Simulation summary

* amorphous InGaZnO4 of low density (5.53 g/cm³), O atom (neighbours Ga at 1.80 Å (which has 3 O), Zn at 2.20 Å (5 O), In at 2.22 Å (5 O), In at 2.40 Å (6 O); 2.51 Å from the defect) at an O vacancy (charge +2; the missing O was bonded to 2 In, 1 Ga and 1 Zn; nearest metals Ga at 2.2 Å, In at 2.3 Å, In at 2.6 Å, Zn at 3.7 Å and Zn at 3.7 Å): r2SCAN ΔSCF (remark: not checked against measurements; a learned potential made the glass; includes a lasting rearrangement of the glass; without the cell's charged background, about 0.2 eV higher per unit of positive charge) O 1s binding energy relative to the average for oxygen in the defect-free film 0.62 eV